Simulation summary

monoclinic InCl₂Br (C2/m, #12), [010]–[001] shear strain: +3% / r2SCAN+D3(BJ) / computed direct band gap 3.779 eV